First-principles data

compound; space group; case; theory; remark; fault energy per unit area [mJ/m²]
GaSb; No. 216; coherent (111) twin boundary, rotational twin; HSE06 on r²SCAN geometries; not checked against measurements; 20.4